Simulation summary

Crystal & System & Functional & Remark & Activation energy from the local Arrhenius slope for gaseous product desorption at 250 °C [eV] & 250 °C desorption rate constant of the gaseous product, as log10(k/s⁻¹) \\
\hline
amorphous Si$_3$N$_4$ surface with 4.3 NH$_2$ nm⁻² and 4.3 NH nm⁻² & reaction N-H* + SiH3Cl → N-SiH3* + HCl, 1.16 nm² cell, gas at 10 Pa & transition-state theory on ωB97M-V//r2SCAN+rVV10 & not checked against measurements; its edge-sharing tetrahedra may be unusually reactive; one patch of a glass that a learned potential made; the adsorbed by-product has given its proton to another atom; the slab has a lower form & 0.82 & 8.5 \\